Simulation summary

1. Ba3As (C2/m): r2SCAN+rVV10, from the Fermi surface mean free-carrier plasma frequency ωpl 0.50 eV
2. Po3Se4 (C2/c): r2SCAN+rVV10, from the Fermi surface mean free-carrier plasma frequency ωpl 3.82 eV